DFT results

| compound | space group | case | theory | remark | result | experimental value |
|---|---|---|---|---|---|---|
| LaCuP | #109 | - | DFT-HSE06 | - | volume 20 Å3/atom | - |
| Be4ZrTi | Immm | - | DFT-HSE06 | - | lowest zone-center optical phonon frequency (negative if imaginary) 105.1 cm-1 | - |
| Ba2Ir2AgRhB4 | #21 | - | DFT-r2SCAN | - | formation energy -0.3 eV per atom | - |
| LiScSTe | #156 | - | LDA+SOC | without LO-TO splitting | maximum zone-center phonon frequency (no LO-TO splitting) 416 cm-1 | - |
| AcF2I | #164 | - | optB86b-vdW | - | theoretical E_g^dir 4.326 eV | - |
| Cs2AgTlCl2F4 | #139 | - | DFT-PBEsol | - | volume 23 Å3/atom | - |
| Ti6SiSn2 | P-62m | - | PET-MAD-S 1.6 (machine-learned potential) | - | C44 71.98 GPa; Poisson's ratio from the Hill-averaged bulk and shear moduli 0.316; longitudinal wave speed c_L in a polycrystal 5.498 km/s; transverse wave speed c_T in a polycrystalline solid 2.852 km/s; Debye temperature (elastic) 363.1 K | - |
| BaSrIrNiO6 | #216 | - | DFT-HSE06 | - | lowest zone-center optical phonon frequency (negative if imaginary) -38.70 cm-1 | - |
| Ga4AlP5 | #160 | - | r²SCAN+rVV10 | - | conduction-band effective mass 0.35 mₑ | - |
| NaAgPtBr6 | #149 | - | M06-SX | - | theoretical E_g^dir 2.429 eV | - |
| MgHgC4N4S4 | #82 | on the lattice of CdHgC4N4S4 | DFT-HSE06 | - | theoretical band-gap energy 3.5 eV | - |
| KLa2RuO6 | #12 | - | DFT-PBEsol | not the ground state | m_h* (harmonic average over directions) 3.042 mₑ; largest on-site spin moment 1.658 Bohr magnetons | - |
| h-boron nitride | - | +2.4% shear strain between [11-20] and [0001] | DFT-HSE06 | doubtful: the step to a band edge, which was taken from another method's bands, may not hold here | theoretical band-gap energy 5.5 eV | unstrained BN (hexagonal, P63/mmc): band gap 6.0 eV (direct) |
| Pb3ZnSe4 | #121 | on the lattice of Hg3ZnSe4 | SevenNet-0 (machine-learned potential) | without LO-TO splitting | maximum zone-center phonon frequency (no LO-TO splitting) 234 cm-1 | - |
| BaGeP2 | I-42d | - | SevenNet-0 (machine-learned potential) | - | volume 26 Å3/atom | - |
| PtSiS | #29 | - | DFT-PBEsol | - | theoretical E_g^dir 1.758 eV | - |
| Ti2PdAl3 | #166 | - | DFT-r2SCAN | - | theoretical band-gap energy 0.0 eV | - |
| PbSi3C3Sn | Pm | - | DFT-r2SCAN | - | lowest zone-center optical phonon frequency (negative if imaginary) 72.14 cm-1 | - |
| Au3SbSe4 | I-42m | - | DFT-r2SCAN | - | crystallographic density D_x 7.912 g/cc; mean nearest-neighbour distance 2.589 Å; a 6.011 Å; unit-cell parameter c 11.95 Å; average nearest-neighbor distance around Au (CN = 4) 2.583 Å | - |
| Hf2ZnCd | #123 | on the lattice of Hf2ZnIn | DFT-PBEsol | - | density of states within about 0.2 eV of the Fermi energy 0.930 states/eV per atom; avg. Fermi velocity v_F 3.898 10⁵ m/s; free-carrier plasma energy averaged over all directions 5.321 eV; ω_p (basal plane) 5.916 eV; c-axis Drude plasma frequency 3.867 eV; directionally averaged resistivity–mean free path product 8.918 10⁻¹⁶ Ω m² | - |
| Cu2HgO4 | #141 | - | B3LYP+SOC | - | theoretical E_g^dir 2.811 eV | - |
| Lu3YO | #221 | at 0.5 GPa | DFT (LDA) | without LO-TO splitting | maximum zone-center phonon frequency (no LO-TO splitting) 305 cm-1 | - |
| V2Ni3Pd | #25 | - | PBEsol+DMFT | - | theoretical band-gap energy 0.0 eV | - |
| TlCd2BO3BrCl | #146 | - | DFT-PBEsol | - | C33 22.83 GPa; C44 3.79 GPa; Poisson's ratio from the Hill-averaged bulk and shear moduli 0.361; longitudinal wave speed c_L in a polycrystal 2.883 km/s; transverse wave speed c_T in a polycrystalline solid 1.346 km/s; Debye temperature (elastic) 154.4 K | - |
| Mg6ZnCd3 | #8 | - | HSEsol | - | volume 22 Å3/atom | - |
| LaSc2InN4 | #123 | - | DFT-r2SCAN | - | formation energy -1.2 eV per atom | - |
| K4Ca2Cd2BiSb3 | Fmm2 | - | DFT (LDA) | - | volume 32 Å3/atom | - |
| CaRu2Ga3 | #191 | - | DFT-PBEsol | - | C33 259.5 GPa; C44 60.94 GPa; free-carrier plasma energy averaged over all directions 3.724 eV; ω_p (basal plane) 2.671 eV; c-axis Drude plasma frequency 5.228 eV; directionally averaged resistivity–mean free path product 17.68 10⁻¹⁶ Ω m² | - |
| boron sulfide (B2S3) | #36 | - | DFT-r2SCAN | - | m_h* (harmonic average over directions) 0.482 mₑ | - |
| TiAuAg2 | #139 | - | AM05+SOC | - | theoretical band-gap energy 0.0 eV | - |
| PbSn3Te4 | #65 | - | mBJ | doubtful | m_h* (harmonic average over directions) 0.043 mₑ | Pb0.25Sn0.75Te (alloy, NaCl type, Fm-3m): hole mass 0.316 m_e (6.5e+20 carriers per cm³, 77 K, susceptibility mass, p-type, Drude fit, infrared reflectivity) |
| MgPtPd2 | #123 | -2% biaxial strain in the (001) plane | DFT-PBEsol | - | volume 15 Å3/atom | - |